Calculated properties

compound & case & theory & remark & ΔΦ [eV] \\
\hline
pristine Al(111) & ordered monolayer of the carboxylic acid C12H24O2 (R-COOH → RCOO* + ½ H2, R = undecyl), 4.15 molecules per nm², 2 per cell & r²SCAN+rVV10 on rev-vdW-DF2 geometries & this kind of calculation missed its lab check; such changes were mostly too negative; a thicker slab binds a little more weakly & -1.59 \\